substrate-free HfO2 film with a thickness of 6 cation layers, cut parallel to the (010) plane of the polar Pca21 crystal, polar axis along c, 2×1 cell, no passivation, 2 Hf replaced by La with 1 vacant O site(s) per 53 Å² cell, dopants in the middle layers by r²SCAN+rVV10 (remark: not checked against measurements; includes the doped film's leaving its phase) => mean change on doping in the bond vectors of cation layer 1 (counted from the face with the higher vacuum level before doping) 0.19 Å, mean change on doping in the bond vectors of cation layer 2 (counted from the face with the higher vacuum level before doping) 0.67 Å, mean change on doping in the bond vectors of cation layer 3 (counted from the face with the higher vacuum level before doping) 1.01 Å, mean change on doping in the bond vectors of cation layer 4 (counted from the face with the higher vacuum level before doping) 0.75 Å, mean change on doping in the bond vectors of cation layer 5 (counted from the face with the higher vacuum level before doping) 0.47 Å, mean change on doping in the bond vectors of cation layer 6 (counted from the face with the higher vacuum level before doping) 0.24 Å